1. Sn$_{3}$PtSe$_{4}$S$_{4}$ (space group C2/m, monoclinic): r²SCAN (remark: doubtful: it includes the strain energy of another functional's geometry) E$_{mix}$ (ref. Sn$_{3}$PtS$_{8}$ and Sn$_{3}$PtSe$_{8}$, both R$\bar{3}$m) 10.19 meV per atom
2. Sn$_{3}$PtSe$_{2}$S$_{6}$ (space group R$\bar{3}$m, rhombohedral): WC (remark: doubtful: it includes the strain energy of another functional's geometry) E$_{mix}$ (ref. Sn$_{3}$PtS$_{8}$ and Sn$_{3}$PtSe$_{8}$, both R$\bar{3}$m) 1.922 meV per atom